Simulation summary

With r2SCAN+rVV10, we obtain for the removal of one surface atom as Au(g) on Au(111) surface carrying 6.9 adsorbed fluorine atoms per nm², with no termination before adsorption (in-plane supercell area: 0.87 nm2) (remark: not checked against measurements; a rebuilt layer, which a real surface needn't reach; an upper bound) an E_rem, lowest value among the sites found, any ligands sourced from the surface of 4.09 eV.